Simulation summary

WCu2Ni (Pmmm) was studied in SOGGA (remark: without LO-TO splitting), where its highest-frequency Γ mode without LO–TO splitting equals 264 cm-1.
Within r2SCAN+D3(BJ)-ATM, Rb3YCl6 (#148) (remark: without LO-TO splitting) is found to have a highest-frequency Γ mode without LO–TO splitting of 270 cm-1.
Within PET-OMat-S (machine-learned potential), ZrRu2N3 (#123) (remark: without LO-TO splitting) is found to have a highest-frequency Γ mode without LO–TO splitting of 538 cm-1.
ordered BeSn0.5Si0.5As2 (#82) ((110) biaxial strain, ε = -0.8%) was studied in HISS (remark: without LO-TO splitting), where its highest-frequency Γ mode without LO–TO splitting equals 579 cm-1.
Within MACE-MPA-0 (machine-learned potential), CuPt3Al8 (Pm-3m) (remark: without LO-TO splitting) is found to have a highest-frequency Γ mode without LO–TO splitting of 303 cm-1.
In2Ga3AlP6 (#156) was studied in GFN1-xTB (tight binding) (remark: without LO-TO splitting), where its highest-frequency Γ mode without LO–TO splitting equals 398 cm-1.
Within DFT-HSE06, D03 Cu3Al ((111) biaxial strain, ε = +1%) (remark: without LO-TO splitting) is found to have a highest-frequency Γ mode without LO–TO splitting of 286 cm-1.
Within MACE-MPA-0 (machine-learned potential), ordered InP0.8Sb0.2 (#44) ((100) biaxial strain, ε = -1.2%) (remark: without LO-TO splitting) is found to have a highest-frequency Γ mode without LO–TO splitting of 328 cm-1.
AgHS (#39) ((100) plane strained biaxially by +1.5%, remaining dimensions unchanged) was studied in PET-OMat-S+D3(BJ) (machine-learned potential) (remark: without LO-TO splitting), where its highest-frequency Γ mode without LO–TO splitting equals 2399 cm-1.
Within DFT-PBEsol, Cu2MgTiS2Se2 (Fmm2) (remark: without LO-TO splitting) is found to have a highest-frequency Γ mode without LO–TO splitting of 407 cm-1.
Ti4Pt4Sn3Si (Amm2) was studied in DFT-PBEsol (remark: without LO-TO splitting), where its highest-frequency Γ mode without LO–TO splitting equals 314 cm-1.
Hf2RhAl3 (#166) was studied in MACE-MPA-0 (machine-learned potential) (remark: without LO-TO splitting), where its highest-frequency Γ mode without LO–TO splitting equals 384 cm-1.
Within rVV10, AuI (#164) (remark: without LO-TO splitting) is found to have a highest-frequency Γ mode without LO–TO splitting of 111 cm-1.
Within HSE06+D3, SiH3I (#36) (P = 4 GPa) (remark: without LO-TO splitting) is found to have a highest-frequency Γ mode without LO–TO splitting of 2334 cm-1.
Within DFT-PBEsol, Sc2AlN3 (#12) (lattice fixed to that of Sc2GaN3) (remark: without LO-TO splitting) is found to have a highest-frequency Γ mode without LO–TO splitting of 706 cm-1.
Within r2SCAN+D3(BJ), ordered In0.25Ga0.75Te0.75S0.25 (#156) (remark: without LO-TO splitting) is found to have a highest-frequency Γ mode without LO–TO splitting of 291 cm-1.